Calculated properties

| Crystal | Symmetry | Theory | Result |
|---|---|---|---|
| CrIBr2 | C2/m | r2SCAN+rVV10 | calculated direct gap Eg^dir 1.69 eV |
| RbLuSe2 | R-3m | HSE | calculated direct gap Eg^dir 3.60 eV |
| BaLu2Te4 | Pnma | HSE | calculated direct gap Eg^dir 1.33 eV |
| AgPaTe3 | Cmcm | r2SCANh | calculated direct gap Eg^dir 0.36 eV; crystallographic density Dx 8.03 g/cm3 |
| Ag2PdCl4 | Cmce | r2SCAN+rVV10 | calculated direct gap Eg^dir 1.22 eV |
| Li2PbZnO4 | I-4 | r²SCAN | calculated direct gap Eg^dir 1.32 eV |
| CsPt2AuS4 | Cmmm | r2SCAN+rVV10 | calculated direct gap Eg^dir 0.50 eV |
| Ba2CuO2I | I4/mmm | r2SCAN+rVV10 | calculated direct gap Eg^dir 2.02 eV |